DFT results

r2SCAN+U predicts that nickel pyrovanadate (P2$_1$/c, monoclinic) (remark: without LO-TO splitting) has an ω$_{max}$(Γ) of 972 1/cm.

HSEsol predicts that ordered In$_{0.25}$Al$_{0.75}$Te (Cm, monoclinic) (remark: without LO-TO splitting) has an ω$_{max}$(Γ) of 440 1/cm.